We ran r²SCAN on Ag7ZnGa7TcTe4S12 (P1) and found that its volume per atom is 23.6 Å³/atom.
When Ac$_{2}$CoSi (P$\bar{3}$m1) is calculated with r2SCAN+rVV10, the volume per atom is 29.4 Å³/atom.